Simulation summary

## SiHCl₃ on Ge(100)-(2×1) with each dimer atom capped by a single H, non-dissociative adsorption, θ = 0.78 nm⁻²
r²SCAN+rVV10 results
shortest nonbonded distance from adsorbate Si to surface H: 2.94 Å
largest change in Si-Cl bond length on adsorption: 0.006 Å
largest change in Si-H bond length on adsorption: 0.000 Å